Calculated properties

r2SCAN+rVV10 run on IrCo2Ga (F-43m), (110) surface, 8.2 Å film (remark: doubtful: it includes the strain energy of another functional's geometry) finished: surface energy = 2.11 J/m2
PBEsol run on MgScIrNi (F-43m), (110) slab, 4.4 Å film finished: surface energy = 1.55 J/m2
MACE-MPA-0 (machine-learned potential) run on MgZn2O3 (Cc), (010) slab, 9.6 Å film finished: surface energy = 1.13 J/m2
HSE06 run on Ra2PbTeO6 (Fm-3m), (110) slab, 12.3 Å film finished: surface energy = 0.56 J/m2
PBEsol run on FeAuSb4 (P2/m), (110) surface, 6.3 Å film finished: surface energy = 0.64 J/m2
LDA run on Ba2Zn (I4/mcm), (101) slab, 11.0 Å film finished: surface energy = 0.78 J/m2
PET-MAD-S 1.6 (machine-learned potential) run on YB (Cmcm), (100) surface, 5.3 Å film finished: surface energy = 1.92 J/m2
SevenNet-l3i5 (machine-learned potential) run on ScNb2Si2 (P4/mbm), (100) slab, 13.7 Å film finished: surface energy = 1.98 J/m2
optB86b-vdW run on InTeS2 (R-3m), (10-10) slab, 6.5 Å film (remark: doubtful: it includes the strain energy of another functional's geometry) finished: surface energy = 0.50 J/m2
optB88-vdW run on Au4InSnSb2 (I4/mmm), (100) slab, 14.1 Å film (remark: doubtful: it includes the strain energy of another functional's geometry) finished: surface energy = 0.51 J/m2
HSE06 run on Sc4In2O (I4/mmm), (001) surface, 7.5 Å film (remark: doubtful: it includes the strain energy of another functional's geometry) finished: surface energy = 0.80 J/m2
r²SCAN run on SrMgAu2Ga2 (P-3m1), (10-10) slab, 11.6 Å film finished: surface energy = 1.15 J/m2